Computed values

Within LDA on r²SCAN+rVV10 geometries, a freestanding anatase (I41/amd) TiO2 (101) slab with 6 cation layers (2×1 lateral cell (39 Å²), no adsorbates, 2 substitutional In at Ti sites and 1 V_O, dopants in the subsurface cation layer) (remark: not checked against measurements) is found to have a solution energy (taking up bixbyite In2O3 and giving off rutile TiO2) of 1.437 eV per In and a change on doping in the vacuum-level step (face near the dopants minus far face) of -0.44 eV.